First-principles data

* pre-reactive complex for gas-phase ligand exchange between WO(CH3)Cl3 and Al(CH3)3 to form WO(CH3)2Cl2 and Al(CH3)2Cl, singlet: ωB97X-V O–Al bond length (additional bond between the reactants) 2.16 Å, Mayer bond index of the additional O–Al bond joining the two reactants 0.25, Hirshfeld group charge Q of the atoms originating from the first reactant 0.23 e